At the DFT (PBEsol) level, In2Al3P5 in I-4m2, No. 119 shows a bulk modulus of 79 GPa.

According to revPBE0, Cu2GeCl6 in R-3, No. 148 has a calculated minimum direct energy gap of 2.843 eV.

At the rVV10 level, TiV2S4Se2 in P-3m1 shows a V/N of 19.5 Å³/atom.

At the HSE06 hybrid DFT level, L12 Ni3Mn in Pm-3m, No. 221 (constrained to the Ni3Pd lattice) shows a magnetic moment of 1.50 Bohr magnetons per atom. Measurements on unstrained Ni0.75Mn0.25 (Pm-3m) find a saturation moment per atom of 1.02 μB (atomically ordered).

At the optB88-vdW level, HgMn3S2Te2 in R3m, No. 160 (constrained to the HgZn3S2Te2 lattice) shows an electronic DOS in a window of about ±0.2 eV centered on the Fermi energy of 0.547 states/eV per atom, a spin polarization ratio near the Fermi energy of -42.33 % and a largest on-site spin moment of 4.242 Bohr magnetons.

At the TASK level, HfSn2GeO8 in Cmmm, No. 65 shows a CBM effective mass of 0.33 m_0.

According to DFT-LDA, Au2AgZn in C2/m, No. 12 (remark: doubtful: it includes the strain energy of another functional's geometry) has a heat of formation of -0.13 eV/atom.

At the HSE06 hybrid DFT level, GaAl2P3 in I-4m2, No. 119 (at 0.5 GPa) shows a calculated E_gap of 2.28 eV.

According to r2SCAN+D3(BJ)-ATM, ScCu2InO4 in P-3m1, No. 164 has a heat of formation of -1.97 eV/atom.

At the SevenNet-l3i5 (machine-learned potential) level, NbVN2 in Imm2, No. 44 ([001] axis strained uniaxially by +2.4%) shows a V/N of 10.1 Å³/atom.

According to HISS, VWTi2Si4 in Pmm2, No. 25 has an electronic DOS in a window of about ±0.2 eV centered on the Fermi energy of 0.369 states/eV per atom.

At the r2SCAN meta-GGA level, Na3InP2O8 in C2/m shows a static dielectric constant κ of 12.3.